Relaxed structures from a DFT study of the gas-phase protolysis MoO2Cl2 + CH3SH → MoO2(CH3S)Cl + HCl

They can include metastable forms and fragments. Learned potentials proposed many of the starting structures.

A free molecule (1 C, 1 Cl, 3 H, 1 Mo, 2 O and 1 S atoms, singlet), relaxed in ωB97X-D3(BJ):
9
pbc="F F F"
Mo 0.623 0.766 1.161
C -0.57 -0.931 -1.144
H 0.384 -0.813 -1.674
H -1.113 -1.798 -1.544
H -1.189 -0.034 -1.28
S -0.264 -1.264 0.618
Cl -1.007 2.321 1.337
O 1.68 1.181 -0.06
O 1.458 0.571 2.586

The reactants' complex (1 C, 2 Cl, 4 H, 1 Mo, 2 O and 1 S atoms, singlet), relaxed in ωB97X-D3(BJ):
11
pbc="F F F"
Mo 0.297 1.224 1.03
Cl 0.626 3.196 2.109
Cl -0.832 0.347 2.869
O 1.837 0.754 0.59
O -0.542 1.663 -0.343
C 0.054 -1.211 -1.457
H -0.298 -2.144 -1.915
H 1.144 -1.134 -1.566
H -0.419 -0.335 -1.917
S -0.265 -1.235 0.314
H -1.602 -1.125 0.287
